Calculated properties

Task: estimate the HSE06 on r2SCAN geometries result for Pmc21 MgZnO2 doped with 2.6×10^21 cm^-3 Ge on Mg sites (12.5% substitution) (ordered alloy, periodic array of neutral dopants, at the undoped r2SCAN lattice, no spin-orbit coupling) (remark: not checked against measurements; the host is distorted throughout the cell).
Answer: energy separation of filled and empty bands in the doped crystal at the calculated k-points 2.805 eV

Task: estimate the HSE06 on r2SCAN geometries result for SiGe:Mg (F-43m, N_Mg = 7.3×10²⁰ cm⁻³, 3.12% of Ge sites) (ordered alloy, periodic array of neutral dopants, at the undoped r2SCAN lattice, no spin-orbit coupling) (remark: not checked against measurements; a negative gap means that bands overlap; its carriers are neither clearly free nor bound).
Answer: energy separation of filled and empty bands in the doped crystal at the calculated k-points -0.326 eV